Calculated properties

Task: estimate the r2SCAN meta-GGA result for a hexagonal B2 Co3 Gd1(20-21) slab (space group P6/mmm).
Answer: surface energy γ 2.29 J m-2

Q: What does r2SCAN meta-GGA give for a rhombohedral In1 S1 Sc2(10-14) slab (space group R-3m)?
A: The surface energy γ is 0.83 J m-2.